Simulation summary

O vacancy with added 2 H near the interface of nitrided SiO2 on the polar faces of 4H-SiC, 0.9 Å into the amorphous SiO2 from interface 1, the Si face, (0001), of 4H-SiC against nitrided SiO2 | HISS (remark: one site in one model; one charge is only metastable; the passivant doesn't stay bonded at the defect; the same calculation in HSE06 missed its lab check) | Fermi level above the 4H-SiC VBM at which charge states +4 and +2 have equal formation energy -1.25 eV | Fermi level above the 4H-SiC VBM at which charge states +3 and +2 have equal formation energy -2.59 eV
amorphous In-Ga-Zn oxide (In:Ga:Zn = 1:2:1), H atom (neighbours In at 1.86 Å (which has 4 O), Zn at 1.87 Å (3 O), Ga at 2.19 Å (3 O); nearest O at 2.68 and 2.73 Å) at an O vacancy holding one H (charge 0; as H on metal; the missing O was bonded to 2 In and 1 Ga; nearest metals Zn at 1.7 Å, Ga at 1.9 Å, In at 2.4 Å, In at 2.5 Å and In at 3.8 Å) | LAK on r2SCAN geometries (remark: not checked against measurements; a learned potential made the glass; it may ionize in a larger cell; this form is never the stable one in HSE06) | isotropic part of the ¹H hyperfine tensor 30.6 MHz | ¹H hyperfine coupling tensor principal component (smallest in magnitude) 17.5 MHz | principal value of A(¹H) with the second-largest magnitude 18.7 MHz | principal hyperfine parameter Aii of ¹H (largest in magnitude) 55.6 MHz